First-principles data

MgBeSe₂ (space group Pna2₁) was studied in r²SCAN, where its net magnetic moment μ equals 0.0 μB per atom.
Bi₂Ge₂S₅ (space group Pnma) was studied in r2SCAN+rVV10, where its net magnetic moment μ equals 0.0 μB per atom.